According to PBEsol, LaBN2 (P-1, triclinic) (+3% biaxial strain in the (010) plane, other dimensions held) has a mean nearest-neighbour (NN) spacing of 1.722 angstrom, a shortest La–X distance (X in the first shell) of 2.420 angstrom and a longest La bond length in the first coordination shell of 3.093 angstrom.

According to PBE, AgCuAu2Sn2 (Immm) (+1.5% uniaxial strain along [001], other dimensions held) has a mean nearest-neighbour (NN) spacing of 2.799 angstrom, a shortest Sn–X distance (X in the first shell) of 2.812 angstrom and a longest Sn bond length in the first coordination shell of 3.134 angstrom.